First-principles data

Sr2SBr2 [P-3m1]
functional: PBEsol's bands and phonons, by Fröhlich's formula
larger of the electron and hole Fröhlich coupling constants: 3.4